DFT results

Rb2BiCu3F12 (R-3m, rhombohedral) by r2SCAN → volume 15 Å³ per atom
Na2Np2O7 (P21/c) by r²SCAN+U → volume 14 Å³ per atom